Simulation summary

Formula & Symmetry & Functional & Result \\
\hline
CuScTe2 & R3m & r2SCAN+rVV10 & bandgap pressure coefficient αP -55.9 meV/GPa; calculated bandgap volume deformation potential αV 3.45 eV; calculated direct-gap volume deformation potential aV 1.88 eV; bulk modulus 61.7 GPa \\
HfMnAs2 & P-3m1 & DFT-r2SCAN & Hf 5d projected DOS at the Fermi level (states/eV per Hf atom) 0.38; Mn 3d projected DOS at the Fermi level (states/eV per Mn atom) 0.28; As 4s projected DOS at the Fermi level (states/eV per As atom) 0.011; As 4p projected DOS at the Fermi level (states/eV per As atom) 0.16 \\
Al2B28Ga & P1 & DFT-r2SCAN & bulk elastic modulus 184 GPa \\
Cs2K2PuO6 & C2/m & DFT-r2SCAN & occupation n_5f per Pu atom 4.7; occupied Pu 5f band center relative to the valence band maximum -2.01 eV; occupation n_2p per O atom 4.7; occupied O 2p band center relative to the valence band maximum -1.60 eV \\
K2HgAuCl6 & C2/m & r2SCAN+rVV10 & calculated bandgap 0.66 eV \\
B3HfTi & Cmcm & DFT-r2SCAN & mean net atomic charge of Hf from Bader analysis 1.71 e; mean net atomic charge of Ti from Bader analysis 1.31 e; mean net atomic charge of B from Bader analysis -1.01 e \\
CuF6Te & P-1 & DFT-r2SCAN & B/G 0.99; longitudinal speed of sound 2.96 km/s; shear wave velocity 1.94 km/s; vm 2.13 km/s; T_Debye 260 K; theoretical minimum κL 0.64 W/m-K \\
C15 Fe2Sc & - & DFT-r2SCAN & bare intraband plasma frequency ħω_p 3.61 eV; lowest plasmon energy 9.21 eV; plasmonic quality factor −ε1/ε2 at 633 nm 0.13; opaque-surface solar absorptance α_sol 42 %; visible light transmittance of a 10 nm film 22 %; avg. Im ε_inter for λ from 800 to 2500 nm 36 \\
As2Cd2LaO2Pu & P4mm & r2SCAN shifted to the HSE06 gap & refractive index n (λ → ∞) 3.00; electronic dielectric constant 8.99; refractive index at 589 nm 3.42; Δn(λ → ∞) 0.025; birefringence at 589 nm 0.032; optical absorption edge at 1 μm⁻¹ (direct transitions only) 1.88 eV \\
CSbTa3 & Cmcm & DFT-r2SCAN & ε1 at 633 nm 2.7; Im(ε) at 633 nm 19 \\
AuGa3Mg & P2_1/m & DFT-r2SCAN & energy width ΔE of the hyperbolic window 0.00 eV; avg. Im ε_inter for λ from 800 to 2500 nm 66 \\
AsC3Ti4 & P6_3/mmc & DFT-r2SCAN & ε1 at 633 nm 2.8; Im(ε) at 633 nm 18 \\